Simulation summary

## RbCu2VS4 in Ama2
r²SCAN, harmonic results
lowest zone-centre optical mode frequency calculated with r2SCAN (negative if imaginary): 49 cm⁻¹
highest optical phonon frequency at the Gamma point calculated with r2SCAN without LO/TO splitting: 484 cm⁻¹
lowest wavenumber of the cell-doubling phonons calculated with r2SCAN (negative if imaginary): 14 cm⁻¹
largest imaginary phonon frequency (r2SCAN, given as negative, 0 if none): 0 cm⁻¹
maximum phonon frequency (r2SCAN): 496 cm⁻¹
⟨ωph⟩ (r2SCAN): 212 cm⁻¹

## CuCo2S4 in Fd-3m, wavelength: 248, thickness: 10
r2SCAN results
plasma energy (minimum over polarisation directions): 2.53 eV
ratio of the second-largest to the largest principal plasma energy: 1
photon-energy span of the optically clear window above the lowest-lying plasmon mode: 0.00 eV
reflectivity R(λ = 248 nm): 19 %
plasmonic figure of merit −ε′/ε″ at 248 nm: 0.00
L* value: 74

## Na3Ag2In9 in Immm
r2SCAN results
bulk modulus B0: 37 GPa

## BaGd2O4 in Pnma
r²SCAN, with HSE06's ε∞ results
low-frequency dielectric constant: 20.2

## CuMgV2O7 in Cc, temperature: 300
r²SCAN+U results
4-phonon to total scattering rate ratio τ_4ph⁻¹/τ_tot⁻¹ for heat-carrying modes (phonon BTE, r2SCAN+U, 300 K): 37.7 %
r2SCAN+U BTE phonon MFP at 50% thermal conductivity accumulation at 300 K: 3.2 nm

## spinel ZnIn2O4 in Fd-3m
r²SCAN0 results
V/N: 12.4 A^3/atom

## majindeite (Mg2Mo3O8)
r²SCAN+U results
4-phonon to total scattering rate ratio τ_4ph⁻¹/τ_tot⁻¹ for heat-carrying modes (phonon BTE, r2SCAN+U, 300 K): 1.7 %
increase in κL for isotopically pure versus natural material at 300 K in r2SCAN+U: 5.58 %

## Rb2TiTeS2 in Cmcm
r²SCAN+rVV10 results
heat of formation: -1.49 eV per atom

## Zn2InSe4 in I-4, (100) surface
r²SCAN+rVV10 results
surface formation energy: 0.27 J/m²

## Ag2Ta4O11 in R-3c
Meep, on r²SCAN with the gap of HSE06 results
flat-lens zone efficiency at λ = 633 nm: 42.2 %

## Y2In2S in R-3m
r2SCAN results
color coordinate difference a* − b*: -8.9

## cubic perovskite RbUO3, temperature: 300
HSE06 results
remark: without scattering by spins
phonon thermal conductivity in the direction of highest conductivity at 300 K from HSE06 Boltzmann transport calculations: 5.88 W m⁻¹ K⁻¹
orientation-averaged phonon thermal conductivity at 300 K excluding phonon-isotope scattering (BTE with the HSE06 hybrid functional): 5.91 W m⁻¹ K⁻¹
κ_lat (a axis, 300 K, HSE06 BTE): 5.88 W m⁻¹ K⁻¹
HSE06-BTE κl ∥ b at 300 K: 5.88 W m⁻¹ K⁻¹
phonon thermal conductivity along c at 300 K from Boltzmann transport calculations with the HSE06 hybrid functional: 5.88 W m⁻¹ K⁻¹

## Na2MnCo2 in Immm
Meep, on r²SCAN results
contrast of the reticle's dense line/space pattern: 95.3 %
two-pitch best-focus delta of the mask: 19.0 nm

## CsPrS2 in P63/mmc, (0001) surface
r²SCAN+rVV10 results
remark: may be polar
surface formation energy: 1.27 J/m²

## Y2ScN3 in P-3m1
Boltzmann equation in the hybrid HSE06 results
off-diagonal fraction κOD/κL at 300 K from phonon Boltzmann transport at the HSE06 level: 3.81 %
HSE06 Boltzmann-transport lattice thermal conductivity anisotropy (highest/lowest direction) at 300 K: 1.06
min. principal κL (300 K, BTE, HSE06): 11.95 W m⁻¹ K⁻¹
mean relative phonon linewidth at 300 K (BTE, HSE06): 2.02 %
mean phonon thermal conductivity at 300 K from Boltzmann transport with the HSE06 hybrid functional: 12.47 W m⁻¹ K⁻¹
average lattice thermal conductivity at 300 K for a grain size of 50 nm (HSE06): 7.8 W m⁻¹ K⁻¹

## K2C2O4 in Pbam
r2SCAN results
bulk modulus B0: 37 GPa